Calculated properties

Compound; Case; Functional; Remark; O K-edge XAS peak cross-section (1st of 3 peaks) [Mb]; Maximum cross-section σ_max of O K-edge absorption peak 2 of 3 [Mb]; Absolute height of the 3rd of 3 oxygen K-edge absorption peaks [Mb]
low-density amorphous InGaZnO4 (5.24 g/cm³); O atom (neighbours Ga at 1.87 Å (which has 4 O), Zn at 1.96 Å (4 O), In at 2.04 Å (5 O)), no defects, quench #3, broadening = 1 eV, energy calibrated to expt. ZnO peak; r2SCAN with a full core hole; "not checked against measurements; a learned potential made the glass"; 1.04; 1.08; 0.36